Q: What does r2SCAN give for Ti3Pd2Zn2 in R-3m, rhombohedral?
A: The palladium electric field gradient (Vzz) is -1.00 ×10²¹ V/m², the quadrupole asymmetry parameter for palladium is 0.20, the magnitude of the Pd quadrupole coupling constant is 15.9 MHz, the highest-frequency Pd NQR line is 4.73 MHz, the zinc electric field gradient (Vzz) is 2.37 ×10²¹ V/m² and the quadrupole asymmetry parameter for zinc is 0.01.

Task: estimate the r2SCAN result for CsCoIO6 in P312, trigonal.
Answer: oxygen electric field gradient (Vzz) -13.1 ×10²¹ V/m², quadrupole asymmetry parameter for oxygen 0.91, magnitude of the O quadrupole coupling constant 8.09 MHz and highest-frequency O NQR line 2.17 MHz